r2SCAN+rVV10 gives Pd substituting for Cd in CdSiP2 (I-42d) (1 in 10) a substitution energy of 0.6 eV.

r²SCAN gives Cu substituting for Pd in PdTeI (P42/mmc) (1 in 8) a substitution energy of 0.9 eV.

HSE06 gives a Cu atom occupying a Ni lattice site in Co2Pd3Ni (No. 8) (1 out of 6) (remark: doubtful: the cells may be in different spin or electronic states, so their differences needn't come from the stated change) a substitution energy of 0.3 eV.

r²SCAN predicts that B substituting for C (next to 3 Mo and 3 Ti) in Ti5Mo3C2N2 (C2) (1 in 6) has a substitution energy of 0.7 eV.